First-principles data

Mg2InPN4 [Pmn21]
functional: PET-OMat-S (machine-learned potential)
bulk modulus K: 139 GPa